compound, symmetry, case, method, remark, result
α-cristobalite SiO2(101) surface with 4.9 single silanol groups per nm², -, "gain peak (mostly the O-H stretch of hydrogen-bonded OH bonded to Si; the lower in wavenumber of 2 such) in the infrared difference spectrum (after less before, reacting groups only, field normal to the surface, 20 cm-1 line width) of the step O-H* + RuCpEt(CO)2 → O-Ru(C5H5)(CO)2* + C2H6, lateral cell size 1.6 nm²", r2SCAN+rVV10, such values missed their lab check in r2SCAN+rVV10; the product may have lower forms, harmonic wavenumber 3471 cm⁻¹
α-gallium nitride, -, "P_{N}–Mn_{Ga}, charge +1, Cs but nearly C3v symmetry, local vibrational mode: the highest of 3, mainly a stretch of Mn-P, in a phonon gap", r2SCAN meta-GGA, "its lab check passed, but had no case like this", harmonic wavenumber 458 cm⁻¹
HfO2 (hafnium oxide), "Pca21, No. 29", "Si_{Hf}–Sc_{Hf}, charge -1, C1 symmetry, local vibrational mode: the highest of 2", r2SCAN meta-GGA, "its lab check passed, but had no case like this; the structure may be metastable in r2SCAN", "harmonic wavenumber 850 cm⁻¹; harmonic wavenumber for ²⁸Si → ³⁰Si isotopic substitution at the Si atom of the defect 841 cm⁻¹; ω_harm (¹⁶O→¹⁸O, one O at 1.67 Å from defect Si) 839 cm⁻¹"
diamond-cubic Ge, Fd-3m, "interstitial F next to interstitial O, at the measured lattice, charge -1, Cs symmetry, local vibrational mode: the highest of 2, an asymmetric Ge-O-Ge stretch", DFT (PBEsol), the cell may be too small, "harmonic vibrational frequency (64-site supercell, single k-point) 774 cm⁻¹"
cuprite cuprous oxide, -, "N_{O}–Cl_{O}, charge 0, Cs symmetry, local vibrational mode: the 2nd highest of 2 found about its light atoms", r2SCAN meta-GGA, "its lab check passed, but had no case like this; the structure may be metastable in r2SCAN; may lie within the host's longitudinal optical band", harmonic wavenumber 662 cm⁻¹
AlN(10-10) passivated with one NH2 group on every outermost Al and one H atom on every outermost N, -, "band of the torsion of NH2 bonded to Al (mixed with the wag of NH2 bonded to Al; one mode per cell) at the reacting site after the step N-H* + N-Hf(NH2)3* → (N)2Hf(NH2)2* + NH3 (earlier: HfCl4 binds at N-H and loses Cl as HCl, then NH3 replaces the grafted group's Cl with NH2, releasing HCl (three times)), lateral cell size 0.9 nm²", r2SCAN+rVV10, "the product may have lower forms; less sure, as it couples to atoms that were held", harmonic wavenumber 591 cm⁻¹
(-111) facet of monoclinic ZrO2 hydroxylated to 4.5 bridging OH sites per nm², -, "band of the Zr-O stretch of O bonded to Hf and Zr (mixed with the antisymmetric Zr-O stretch of O bonded to Hf and three Zr; one mode per cell) at the reacting site before the step O-H* + O-HfCl3* → (O)2HfCl2* + HCl (earlier: HfCl4 binds at O-H and loses Cl as HCl), lateral cell size 1.3 nm²", rev-vdW-DF2, "such values missed their lab check in r2SCAN+rVV10; less sure, as it couples to atoms that were held", harmonic wavenumber 577 cm⁻¹
4H-silicon carbide, -, "Ti_{Si}–Mg_{Si}, 4H polytype, charge -2, C1 symmetry, local vibrational mode: the 3rd highest of 5, mostly of atoms other than the defect's Mg, in a phonon gap", PBEsol at r2SCAN's lattice, "its lab check passed, but had no case like this", harmonic wavenumber 689 cm⁻¹